DFT results

Compound & Symmetry & System & Theory & Result \\
\hline
PtCo (0 0 1) & Pmma & 9.1 Å thick & PBEsol & N(E) within ~0.2 eV of E$_F$ 1.246 states/eV per atom; spin polarization near the Fermi level -67.12 %; largest single-site spin moment (m$_{max}$) 1.967 μB \\
MnFeCo & I4mm & - & r²SCAN & N(E) within ~0.2 eV of E$_F$ 0.800 states/eV per atom; mean carrier speed at the Fermi energy 3.286 10⁵ m/s; spin polarization near the Fermi level 43.48 %; largest single-site spin moment (m$_{max}$) 2.927 μB \\
NbC & F$\bar{4}$3m & - & rSCAN & N(E) within ~0.2 eV of E$_F$ 0.442 states/eV per atom; mean carrier speed at the Fermi energy 5.838 10⁵ m/s \\
SnPdAg$_2$ (1 0 0) & Pmmn & 9.3 Å thick & LDA & N(E) within ~0.2 eV of E$_F$ 0.366 states/eV per atom \\